Computed values

Ga5P3Se3 (Pmm2)
functional: HSE
electronic part of the relative permittivity (εel): 7.78
optical index n: 2.79
birefringence magnitude: 0.010
reflectance in the transparent region below the gap: 0.223
electronic polarizability αe: 40.7 Å³ per formula unit

RbCa(NH2)3 (C2/c)
functional: HSE
electronic part of the relative permittivity (εel): 2.61
optical index n: 1.62
birefringence magnitude: 0.081
reflectance in the transparent region below the gap: 0.056
electronic polarizability αe: 10.8 Å³ per formula unit

ilmenite-type O3SnTi
functional: HSE
electronic part of the relative permittivity (εel): 5.20
optical index n: 2.28
birefringence magnitude: 0.179
reflectance in the transparent region below the gap: 0.152
electronic polarizability αe: 10.6 Å³ per formula unit

Rb2CdP2O7 (P21/c)
functional: HSE
electronic part of the relative permittivity (εel): 2.32
optical index n: 1.52
birefringence magnitude: 0.027
reflectance in the transparent region below the gap: 0.043
electronic polarizability αe: 15.3 Å³ per formula unit

inverse spinel nickel aluminum oxide (#91)
functional: r2SCAN+U and HSE06
electronic part of the relative permittivity (εel): 3.35
ionic dielectric constant: 4.89
optical index n: 1.83
birefringence magnitude: 0.000
reflectance in the transparent region below the gap: 0.086
electronic polarizability αe: 6.81 Å³ per formula unit
measured: NiAl2O4 (Fd-3m): refractive index = 1.875 (at 589 nm)

BaMnGaF7 (C2/c)
functional: r2SCAN+U and HSE06
electronic part of the relative permittivity (εel): 2.31
ionic dielectric constant: 10.2
optical index n: 1.52
birefringence magnitude: 0.007
reflectance in the transparent region below the gap: 0.042
electronic polarizability αe: 9.65 Å³ per formula unit

AsNSr2Zn (#11)
functional: r²SCAN
electronic part of the relative permittivity (εel): 7.56
ionic dielectric constant: 9.17
optical index n: 2.75
birefringence magnitude: 0.499
reflectance in the transparent region below the gap: 0.218
electronic polarizability αe: 18.5 Å³ per formula unit

C12H6Li2O4 (P21/c)
functional: HSE
electronic part of the relative permittivity (εel): 3.09
optical index n: 1.76
birefringence magnitude: 0.435
reflectance in the transparent region below the gap: 0.076
electronic polarizability αe: 21.9 Å³ per formula unit

GaInO7Zn4 (#194)
functional: r²SCAN
electronic part of the relative permittivity (εel): 4.15
ionic dielectric constant: 6.02
optical index n: 2.04
birefringence magnitude: 0.001
reflectance in the transparent region below the gap: 0.117
electronic polarizability αe: 18.7 Å³ per formula unit

Ti2VO6 (P42/mnm)
functional: HSE
electronic part of the relative permittivity (εel): 6.53
optical index n: 2.55
birefringence magnitude: 0.108
reflectance in the transparent region below the gap: 0.191
electronic polarizability αe: 14.3 Å³ per formula unit

MgO6W2 (#31)
functional: HSE
electronic part of the relative permittivity (εel): 9.46
optical index n: 3.08
birefringence magnitude: 0.256
reflectance in the transparent region below the gap: 0.259
electronic polarizability αe: 18.3 Å³ per formula unit

NbO2 (P21/c)
functional: HSE
electronic part of the relative permittivity (εel): 8.16
optical index n: 2.86
birefringence magnitude: 0.561
reflectance in the transparent region below the gap: 0.232
electronic polarizability αe: 6.10 Å³ per formula unit
measured: NbO2 (low-temperature phase (distorted rutile), I41/a): electronic permittivity = 7.2 (in the basal plane, 298 K, IR reflectance oscillator fit)

SeO2 (P212121)
functional: HSE
electronic part of the relative permittivity (εel): 3.80
optical index n: 1.95
birefringence magnitude: 0.272
reflectance in the transparent region below the gap: 0.104
electronic polarizability αe: 4.95 Å³ per formula unit
measured: SeO2 (P42/mbc): refractive index = 1.76 (at 589 nm), size of the birefringence = 0.03 (at 589 nm)

C6H10N4O8S2Zn (#2)
functional: HSE
electronic part of the relative permittivity (εel): 2.58
optical index n: 1.61
birefringence magnitude: 0.154
reflectance in the transparent region below the gap: 0.054
electronic polarizability αe: 24.8 Å³ per formula unit

Pb2O3 (lead sesquioxide) (#62)
functional: HSE
electronic part of the relative permittivity (εel): 6.93
optical index n: 2.63
birefringence magnitude: 0.015
reflectance in the transparent region below the gap: 0.202
electronic polarizability αe: 11.9 Å³ per formula unit

Ag2F14MgZr2 (#12)
functional: HSE
electronic part of the relative permittivity (εel): 2.56
optical index n: 1.60
birefringence magnitude: 0.211
reflectance in the transparent region below the gap: 0.053
electronic polarizability αe: 22.2 Å³ per formula unit